{"compound": "Hf₄SnSe₉Te", "space_group": "Cm", "system": "neutral missing Se atom (site 9 of 9), 30-atom supercell, referenced to the pure elements", "method": "rVV10", "formation energy [eV]": 2.58}